Calculations on GaFeBP$_{3}$O$_{12}$ (space group P6$_{3}$, hexagonal) with r2SCAN+U yield an energy of formation of -2.39 eV per atom.
With r2SCAN, we obtain for B₂Hf₂Tc(301) surface (space group P4/mbm) a work function of 3.81 eV.
Calculations on β-PtI2 (space group P21/c) with r2SCAN+rVV10 yield a lattice thermal conductivity in its best direction at 300 K by the Boltzmann equation in r2SCAN of 1.99 W/(m K).
With r2SCAN, we obtain for ordered Ga$_{1.5}$Al$_{0.5}$O$_{3}$ (space group R3, rhombohedral) a shear modulus of 116 GPa and a Young's modulus of 299 GPa.
With r2SCAN, we obtain for the (11-20) surface of yttrium sesquioxide (Y$_{2}$O$_{3}$) (space group R-3c, rhombohedral) a surface energy of 1.51 J/m². In experiments on Y2O3 (cubic, Ia-3), the mean surface energy is 1.66 J/m² (surface enthalpy).
Calculations on chalcopyrite magnesium silicon diphosphide (space group I-42d, tetragonal) with r2SCAN+rVV10 yield a net moment of 0.00 μB per atom.
With HSE06, we obtain for CuAg$_{2}$SbSe$_{4}$ (space group I-42m, tetragonal) a theoretical least direct gap of 0.32 eV, a theoretical band gap with spin-orbit coupling of 0.23 eV, a density of 5.69 g/cm³ and an energy above competing phases of 24 meV/atom.
Calculations on HfK$_{2}$O$_{3}$ (space group Pmc2$_{1}$, orthorhombic) with r2SCAN0 (remark: without LO-TO splitting) yield a top optical phonon of 800 cm⁻¹.
With HSE06, we obtain for NdCr(BO3)2 (space group R-3) (remark: 4f levels left out) a theoretical least direct gap of 5.11 eV.
With r2SCAN, we obtain for Ag₃AsNd (space group P4/nmm) a density of 8.62 g/cm³, an energy above competing phases of 174 meV/atom and a states at Fermi level of 0.48 per eV per atom.
Calculations on Cs$_{2}$Te$_{3}$ (space group Cmc2$_{1}$, orthorhombic) with HSE06 yield a volume of 47.5 Å³ per atom.
With a photodiode's simulation (drift-diffusion, with HSE06's gap and AMSET on r2SCAN's bands), we obtain for Ta$_{2}$MgN$_{4}$ (space group Cmcm, orthorhombic) a photodiode bandwidth of 2.50 GHz, a bandwidth-efficiency product of 2.50 GHz, a saturation current density of 11172.6 A/cm² and a quantum efficiency at 470 nm of 100 %.